We ran GGA-PBEsol on trigonal strontium zinc phosphide SrZn₂P₂ (P3̄m1) and found that its atomic volume is 20 Å^3/atom.